DFT results

| compound | case | theory | mean bond length ⟨r⟩ of the stretching bonds [Å] |
|---|---|---|---|
| α-cristobalite SiO2(101) with a single-silanol density of 4.9 nm⁻² | band of the Ge-O stretch of OH bonded to Ge (one mode per cell) at the reacting site before the step Ge-O-H* + HfCl4 → Ge-O-HfCl3* + HCl (earlier: GeCl4 binds at O-H and loses Cl as HCl, then H2O replaces the grafted group's Cl with OH, releasing HCl (three times)), simulation cell of 1.6 nm² | DFT (PBEsol) | 1.764 |
| β-Si3N4(0001) with 6.0 NH2 and 6.0 NH per nm² | band of the symmetric N-H stretch of weakly hydrogen-bonded NH2 bonded to Si (one mode per cell) at the reacting site before the step N-H* + B2H6 → N-B2H5* + H2, 1.5 nm² cell | DFT (PBEsol) | 1.023 |